[MACE-MPA-0 (machine-learned potential)] Zr6Bi2As in P31m, substitutional Y on the Zr site (11-fold site), 1 in 18: substitution energy E_sub = -0.27 eV
[rVV10] ordered W0.5Mo0.5S1.5Se0.5 in P-3m1, substitutional I on the Se site, 1 in 6: substitution energy E_sub = 1.42 eV
[PBEsol] Ti7Al in Fm-3m, substitutional Si on the Al site, 1 in 4: substitution energy E_sub = -0.97 eV
[MACE-MPA-0 (machine-learned potential)] 2H-NbS2, substitutional Se on the Nb site, 1 in 8 (remark: doubtful: it includes the strain energy of another functional's geometry): substitution energy E_sub = 4.32 eV
[HSE06] B11 TiAg, substitutional Sb on the Ti site, 1 in 16: substitution energy E_sub = -0.13 eV
[HSE06] BaNb7O9 in P4/mmm, substitutional Cd on the Nb site (site 1 of 3), 1 in 14: substitution energy E_sub = 3.09 eV
[r²SCAN] VRh in P4/mmm, Nb substituting for Rh, 1 in 16: substitution energy E_sub = 1.08 eV
[HSE06] ordered Sc0.875Al0.125N in P2/m, substitutional As on the N site (site 3 of 4), 1 in 16 (remark: doubtful: it includes the strain energy of another functional's geometry): substitution energy E_sub = 5.02 eV